Calculated properties

## Cs₅AuI₄ (I4/mmm)
r2SCAN results
softest optical mode frequency at q = 0 (negative if unstable): 11.05 1/cm
average electronic part of the relative permittivity: 2.766
mean long-wavelength refractive index: 1.663
linear birefringence (e-ray index minus o-ray index): -0.003

## SrCd₂TeO₆ (R-3)
optPBE-vdW results
calculated energy gap: 1.46 eV